First-principles data

Compound & Symmetry & Case & Functional & Result \\
\hline
Ru$_7$B$_3$ & P6$_3$mc, #186 & P$_\text{B}$ center, 1 in 12 & r²SCAN & a 7.505 Å; c-axis length 4.730 Å; average distance from the impurity site to the 6 nearest atoms 2.266 Å; ΔV$_{atom}$/V$_{atom}$ 1.509 % \\
tetragonal Ru$_2$Ge$_3$ & - & S$_\text{Ge}$ center (5-fold site), 1 in 24 & r²SCAN & a 5.742 Å; c-axis length 9.257 Å; average distance from the impurity site to the 2 nearest atoms 2.361 Å; ΔV$_{atom}$/V$_{atom}$ 0.003 % \\